First-principles data

1. Ta₂MoS₄Se₂ (#187): LDA DOS near EF (about ±0.2 eV) 0.579 states/eV per atom
2. CdSnCl₆ (#148): r2SCAN calculated energy band gap 2.49 eV